Simulation summary

Formula	Case	Functional	Remark	co-adsorption energy of both molecules before reaction (negative if bound) [eV]	ΔE (separated reactants → separated products) [eV]	Final-state energy before desorption, relative to the separated reactants [eV]	Energy to desorb both gaseous products [eV]
SiO2(0001) (α-quartz) with a surface hydroxyl density of 9.7 nm⁻² in the form of geminal silanols	etch step (*O)2Si(OH)2 + HF(g) + H2O(g) → (*O)2SiF(OH) + H2O(g) + H2O(g) (HF replacing OH, with H2O as the proton's relay), 1.44 nm² cell	RPBE//r2SCAN+rVV10	not checked against measurements	-0.57	-0.20	-0.60	0.40